Calculations on a Zn atom (neighbours O at 1.94, 1.96 and 2.01 Å; H at 1.62 Å; nearest metal Zn at 2.99 Å; 1.62 Å from the defect) at interstitial H (charge -1; as H on metal; nearest metals Zn at 1.6 Å, Zn at 1.8 Å, Ga at 2.6 Å, Zn at 2.7 Å and In at 3.2 Å) in amorphous form of InGaZnO4 with LAK on r2SCAN geometries (remark: such values missed their lab check; a learned potential made the glass; usually not the lowest form at this charge) yield a ⁶⁷Zn quadrupolar coupling constant C_Q of 19.8 MHz and a ηQ of 0.52.